r2SCAN+rVV10 gives TlSrLaCl₆ (P3̄1c) a magnitude of e²qQ/h at the Cl site of 5.68 MHz and a position of the highest-frequency peak in the chlorine NQR spectrum of 2.93 MHz.